First-principles data

Q: What does HSE06 ΔSCF on r2SCAN+rVV10 geometries give for an F atom (in C2F3O2; bonded to C; one of 3 alike) of reacted CF3COOH (split into C2F3O2 (on Hf) and H (on O)) on clean (-111) face of HfO2 in the monoclinic phase (areal coverage of 0.76 per square nanometer) (remark: its lab check passed, but had no case like this; other products may be lower)?
A: The core-level F 1s binding energy (from the vacuum level of the adsorbate-free surface, calibrated to one measured line) is 693.27 eV.